## hydroxylated monoclinic HfO2(-111), with 2.3 terminal OH and 2.3 bridging OH per nm², band of the antisymmetric Mo-O stretch of O bonded to Hf and Mo (2 modes per cell) at the reacting site before the step O-MoO2Cl* + H2O → O-MoO2(OH)* + HCl (earlier: MoO2Cl2 binds at O-H and loses Cl as HCl), 1.3 nm² cell
rev-vdW-DF2 results
remark: not checked against measurements
surface-normal component of the infrared intensity per cell: 26 km/mol

## H-Si(110) surface with each top Si atom singly terminated, etch step (*Si)Si(OH)3 + H2O(g) → *SiH + Si(OH)4(g) (H2O breaking the last Si-Si back bond; once the site has reacted with 2 H2O), lateral cell size: 1.25 nm²
HSE06-D3(BJ)//r2SCAN+rVV10 results
remark: not checked against measurements; may include the relief of strain in an etched pit
reaction energy from separated reactants to separated products: -2.23 eV
reaction energy before product desorption (relative to isolated reactants): -2.66 eV
desorption energy of the gas-phase product: 0.43 eV

## gaseous AlBr2I, name: dibromoiodoaluminium
binary-encounter-Bethe (BEB) theory on G0W0 levels//ωB97X-D3(BJ) results
remark: not checked against measurements
electron-impact TICS at 12 eV: 0.839 Å²
electron-impact TICS at 15 eV: 3.89 Å²
electron-impact TICS at 20 eV: 8.34 Å²
electron-impact TICS at 30 eV: 13.4 Å²
electron-impact TICS at 50 eV: 16.3 Å²
electron-impact TICS at 70 eV: 16.2 Å²

## isolated W(ads) on biaxially strained Ir(111) (ε = −1.5%, compressive)
r2SCAN+rVV10 results
shortest interatomic distance to Ir at the equilibrium adsorption site (lowest in energy): 2.34 angstrom
adatom z coordinate at its ground-state site, with the clean surface's topmost atom at z = 0: 1.81 angstrom
Bader charge at the lowest-energy site: 0.86 e
abs(ms) of the adatom from Hirshfeld partitioning, lowest-energy adsorption site: 0.00 μB
hcp-site energy referenced to the fcc site: -0.173 eV

## monoclinic HfO2(001) on amorphous SiO2, O atom (bonded to 2 Si at 1.60 to 1.64 Å with an angle of 133°; 5.9 Å from the defect's centre; 2.5 Å into the amorphous SiO2 from the interface) at an O vacancy (charge 0; 3.4 Å into the amorphous SiO2 from the interface) in a stack
HSE06 ΔSCF results
remark: atoms' shifts narrowly missed their lab check; one small model of the interface
O 1s core-level shift relative to the same atom in the defect-free structure: 0.00 eV

## α-Al2O3 (R-3c), C on O's site next to Ga on Al's site, charge 0, spin 1, about C1 symmetry, nucleus: Al with 5 O at 1.85 to 1.99 Å and 1 C at 1.94 Å, 1.94 Å from the atom with the most spin
DFT-HSE06 results
remark: the isotropic part lacks core polarization
smallest-magnitude principal value of the ²⁷Al hyperfine tensor: 4.44 MHz
²⁷Al principal hyperfine constant Aii (middle in magnitude): 5.11 MHz
largest-magnitude principal value of the ²⁷Al hyperfine tensor: 17.3 MHz

## SiH4 on acac-precovered (3.4 nm⁻²) Si-terminated CoSi2(111), 1.49 nm² cell, acac: acetylacetonate
rev-vdW-DF2 results
remark: the surface itself rearranges; the layer rearranges into a lower form than its reference; the layer has a lower arrangement that the search missed
net Bader charge of the adsorbate: 0.00 e
change in surface work function after adsorption: 0.06 eV
highest-frequency harmonic mode of the adsorbate: 2192 cm⁻¹

## amorphous mixed oxide of indium, gallium and zinc in the atomic proportions 3:1:2, In atom (bonded to 6 O; to 5 O without the defect; 2.98 Å from the defect) at an O vacancy (charge +2; the missing O was bonded to 2 In and 1 Zn; nearest metals Zn at 2.2 Å, In at 2.3 Å, In at 2.4 Å, Zn at 2.7 Å and In at 3.0 Å)
DFT-r2SCAN results
remark: such values missed their lab check, which had only other elements; a learned potential made the glass; includes a lasting rearrangement of the glass
¹¹⁵In quadrupolar coupling constant C_Q: 110 MHz
asymmetry ηQ of the quadrupole coupling tensor: 0.39

## low-density a-InGaZnO4 (ρ = 5.24 g/cm³), O atom (bonded to 2 Ga and 1 Zn; 3.87 Å from the defect) at an O vacancy with one H 4.2 Å away (charge -1; as H on metal; the missing O was bonded to 2 In and 1 Zn; the metals nearest to the vacant site are In at 1.6 Å, In at 1.8 Å, Zn at 2.2 Å, Zn at 2.6 Å and In at 3.4 Å)
LAK on r2SCAN geometries results
remark: such values missed their lab check; a learned potential made the glass; metals trap two of the electrons, and in HSE06 such forms are almost never as stable as charge +1; the sign means little, as η is near 1
C_Q(¹⁷O): -3.68 MHz

## interstitial O at the interfaces of SiO2 with both polar surfaces of 4H-SiC, 4.9 Å into the 4H-SiC from interface 2 (4H-SiC C face (000-1) against SiO2), q=+2 bonding 1 C + 2 Si, q=-2 bonding 3 Si
DFT-r2SCAN results
remark: one site in one model; one charge is only metastable; the same calculation in HSE06 missed its lab check
E(+2/+1) − EV in terms of the 4H-SiC valence band edge: -0.45 eV
E(+1/0) − EV in terms of the 4H-SiC valence band edge: -0.19 eV
E(0/-1) − EV in terms of the 4H-SiC valence band edge: 2.92 eV

## diffusion of the Al self-interstitial along the coincidence interface of NiAl(110) with O-terminated α-quartz SiO2(0001), 15:8 heterointerface supercell, azimuthal angle 30°, misfit strain of 2.9% and 0.8% accommodated in SiO2
RPBE results
remark: the same calculation in r2SCAN missed its lab check; an idealized interface; the defect's lowest form includes an antisite, and might come apart
lowest-direction migration energy relative to bulk: 1.42 eV
migration barrier in the easiest direction minus the bulk's, plus the segregation energy: -4.36 eV

## amorphous In-Ga oxide (In:Ga = 1:1), O atom (neighbours Ga at 1.90 Å (which has 4 O), Ga at 1.94 Å (4 O), Ga at 2.03 Å (6 O), In at 2.38 Å (6 O); 3.9 Å from the defect) at an O vacancy (charge +2; the missing O was bonded to 3 Ga; nearest metals Ga at 2.2 Å, Ga at 2.2 Å, Ga at 2.8 Å, Ga at 2.9 Å and Ga at 3.5 Å)
LAK on r2SCAN geometries results
remark: such values missed their lab check; a learned potential made the glass
C_Q(¹⁷O): 3.15 MHz
asymmetry ηQ of the quadrupole coupling tensor: 0.52

## freestanding Hf0.5Zr0.5O2 membrane with (101) faces and 8 cation layers, derived from the polar oIII polymorph (Pca2_1), c polar axis, Hf and Zr ordered in alternate planes, -1.5% biaxial in-plane strain, 1 pairs of OH⁻ (positive face) and H⁺ (negative face) per 36 Å² cell
HSE06 on r2SCAN+rVV10 geometries results
remark: not checked against measurements; the bare film is only metastable; sensitive to the arrangement of H
ionization energy shift with respect to the bare film (referenced to the bulk band edge, average of both faces): -0.45 eV

## amorphous La2Si2O7, reaction La-O + NH3 → La-NH2 + H-O of one molecule with one La-O bond, at one 2.43 Å bond picked as typical, with the attacked La bonded to 8 O, and the leaving O to 1 Si and 2 La at angles of 108° and 157° to the bond
rev-vdW-DF2 on r2SCAN+rVV10 geometries results
remark: the same calculation in r2SCAN+rVV10 missed its lab check on reaction energies; a learned potential made the glass; other bonds change too; the search is unsure in glasses with a metal; includes a lasting rearrangement of the glass
net reaction energy E_rxn (reference: molecule in vacuum and empty glass matrix, negative values favorable): 1.08 eV

## trigonal tantalum hemicarbide (P-3m1, #164), Cd_C center
DFT-r2SCAN results
remark: not checked against measurements
dissolution energy of Cd with bulk Cd and diamond as reference states: 9.83 eV

## amorphous mixed oxide of indium, gallium and zinc in the atomic proportions 2:3:1, Ga atom (bonded to 4 O; to 5 O without the defect; 3.30 Å from the defect) at interstitial H (charge -1; as a hydroxyl; nearest metals Ga at 2.3 Å, Zn at 2.5 Å, In at 2.6 Å, Ga at 3.1 Å and In at 3.1 Å)
DFT-r2SCAN results
remark: such values missed their lab check; a learned potential made the glass; metals trap two of the electrons, and in HSE06 such forms are almost never as stable as charge +1; includes a lasting rearrangement of the glass
C_Q (e²qQ/h) of ⁷¹Ga: 24.1 MHz
asymmetry ηQ of the quadrupole coupling tensor: 0.28